gas-phase conversion of NbCl5 to Nb(SiHCl2)Cl4 via silylation by SiH2Cl2 with release of HCl by transition-state theory with Eckart tunneling on r2SCAN-D4//ωB97X-D3(BJ) (remark: not checked against measurements) -> log10 of the bimolecular rate constant in cm³/(molecule·s) at 100 °C (high-pressure limit) -31.6, log10 of the bimolecular rate constant in cm³/(molecule·s) at 200 °C (high-pressure limit) -28.1, log10 of the bimolecular rate constant in cm³/(molecule·s) at 300 °C (high-pressure limit) -25.7, log10 of the bimolecular rate constant in cm³/(molecule·s) at 400 °C (high-pressure limit) -24.0